When an O vacancy near the SiO2/4H-SiC(1-100) interface (d = 3.2 Å from interface 2 into a-SiO2, local coordination 2 × Si) is calculated with HSE06 hybrid DFT (remark: one site in one model; not converged with the cell's size; this method missed its lab check), the transition level above valence band of 4H-SiC (+2/0) is 0.12 eV, the transition level below conduction band of 4H-SiC (+2/0) is 3.01 eV, the transition level above valence band of amorphous SiO2 (+2/0) is 2.54 eV and the transition level below conduction band of amorphous SiO2 (+2/0) is 4.94 eV.